Formula; Space group; System; Theory; Remark; Surface energy γ [J m⁻²]
(001)-oriented AlMoB MAB phase surface; -; 4.6 Å film; MACE-MPA-0 (machine-learned potential); -; 2.57
(111)-oriented fluorite-type BaCl2 surface; -; 8.4 Å film; PET-MAD-S 1.6 (machine-learned potential); -; 0.23
(010)-oriented ordered AlP0.75As0.25 surface; Cm; 9.8 Å film; PBE+D3(BJ); doubtful: it includes the strain energy of another functional's geometry; 1.16
(010)-oriented YLaO3 surface; P21/m; 5.6 Å film; MACE-MPA-0 (machine-learned potential); -; 1.18
(100)-oriented FeNi3 surface; I4/mmm; 5.3 Å film; PBE; -; 2.31
(100)-oriented ordered In0.5Al0.5P surface; P-4m2; 14.0 Å film; PBEsol; -; 0.82
(001)-oriented Pd2Pt surface; I4/mmm; 5.9 Å film; EAM (force field); -; 1.39
(010)-oriented marcasite FeS2 surface; -; 8.1 Å film; PBE; doubtful; 1.19